Calculated properties

K₂FrF₃ (space group P-3m1), +2.4% uniaxial strain along [0001], other dimensions held | SG4 | E_strained − E_unstrained 1.038 meV/atom | stress along the uniaxial loading direction (positive for tension) 0.962 GPa
Sn₃TiSe₈ (space group P2/m) | rVV10 | bulk modulus B 37 GPa
MgAg2GeS4 (space group I-42m) | HSE | calculated Eg (direct) 2.000 eV
VBa₂O₄ (space group I4/mmm), +1% biaxial strain in the (100) plane | optB86b-vdW+U | calculated band gap 1.03 eV
Ga₂InP₃ (space group Cmc2₁), -1.2% biaxial strain in the (100) plane | GGA-PBEsol (remark: doubtful) | average electronic part of the relative permittivity 10.53 | direction-averaged n(0) 3.246
Ba2Ag (space group I4/mmm) | BLYP (remark: doubtful: it relaxed to a cell whose proportions differ from the given one's by over 8%) | θD from the mean sound velocity 131.9 K
MoNbN (space group P4/nmm), +2% biaxial strain in the (001) plane, other dimensions held | HSE (remark: without LO-TO splitting) | highest optical phonon frequency at Γ 592 cm-1
ZrS₂Br₂ (space group C2/m), +1% biaxial strain in the (001) plane | rVV10 | E_strained − E_unstrained 1.307 meV/atom | average in-plane stress (tensile positive) 0.777 GPa
Cu₆RhAg₃ (space group Pm) | GGA-PBEsol | formation energy per atom 0.13 eV per atom
CoTiO3 (space group R-3) | GGA-PBEsol | frequency of the lowest Γ-point optical mode (negative values denote imaginary frequencies) 118.0 cm-1
LaAl (space group Pm-3m) | GGA-PBEsol (remark: without LO-TO splitting) | highest optical phonon frequency at Γ 199 cm-1
GaAu (space group P2₁/m) | GGA-PBEsol | DOS within ~0.2 eV of EF 0.272 states/eV per atom | mean Fermi velocity ⟨vF⟩ 9.171 10⁵ m/s | Drude ħω_p (rms average over x, y and z) 6.770 eV | ⟨ρλ⟩ (orientational average) 12.19 10⁻¹⁶ Ω m²
Ti₂Ta₂CN (space group P-3m1) | GGA-PBEsol | DOS within ~0.2 eV of EF 0.709 states/eV per atom | Drude ħω_p (rms average over x, y and z) 3.361 eV | basal-plane Drude plasma energy ħω_p 3.425 eV | c-axis Drude plasma frequency 3.229 eV | ⟨ρλ⟩ (orientational average) 12.72 10⁻¹⁶ Ω m² | resistivity–mean free path product in the basal plane 12.41 10⁻¹⁶ Ω m²
TaNiP (space group P63/mmc), on the lattice of HfNiP | SCAN | DOS within ~0.2 eV of EF 0.293 states/eV per atom | maximum spin magnetic moment on a single atom 0.000 μB
Hf3Te2SeH3I3 (space group Cm) | HSE06+D3 | maximum zone-centre phonon frequency ω_max of the modelled cell 1071 cm-1 | HfTeHI–HfSeHI mixing energy (R3m endmembers as reference) 1.047 meV/atom
InCo₃N (space group Pm-3m) | MACE-MPA-0 (machine-learned potential) (remark: without LO-TO splitting) | highest optical phonon frequency at Γ 311 cm-1